Computed values

PET-OMat-S (machine-learned potential) gives Sr4CdInAg8Ga6 [I-42m, No. 121] a Voigt–Reuss–Hill shear modulus of 12.52 GPa, a Hill-averaged Young's modulus of 34.58 GPa, a highest phonon frequency at q = 0 for the cell used in the calculation of 175.0 cm-1, an enthalpy of mixing ΔH_mix from the P-4m2 end members Sr2InAg4Ga3 and Sr2CdAg4Ga3 of 0.098 meV/atom, a Poisson's ratio (Hill) of 0.381 and a longitudinal wave speed cL in a polycrystal of 3.138 km/s.